Simulation summary

Formula  Space group  Method  Remark  Result
HfCu2In  Fm-3m  DFT-PBEsol  doubtful: two programs disagree under PBEsol  electron-phonon resistivity at 300 K 12.8 μΩ·cm
AlCu  Cm  HSE12s+SOC  -  density of states N(E) averaged over approximately E$_{F}$ ± 0.2 eV 0.182 states/eV per atom